Simulation summary

bare m-ZrO2(-111) surface, Cl atom (bonded to Ta, and to Zr of the surface; one of 2 alike) of intact adsorbed TaCl5, surface coverage 0.75 nm⁻² / r²SCAN on r²SCAN+rVV10 geometries / Cl Bader charge (ground state): -0.62 e / q_Bader(Cl) with the core hole (hole charge included): 0.03 e / number of electrons gained by the adsorbate on core-hole formation from Bader analysis, which overestimates the charge transfer: 0.18 / peak-to-peak variation of the initial-state chlorine 2p3/2 shift among like atoms: 0.21 eV
bare Ir(111) surface, Cl atom (in Cl4Mo; bonded to Mo) of the adsorbed product of the step MoCl5 → MoCl4* + Cl*, surface coverage 0.98 nm⁻² / r²SCAN on r²SCAN+rVV10 geometries (remark: the product may have lower forms) / Cl Bader charge (ground state): -0.50 e / q_Bader(Cl) with the core hole (hole charge included): 0.04 e / number of electrons gained by the adsorbate on core-hole formation from Bader analysis, which overestimates the charge transfer: 0.80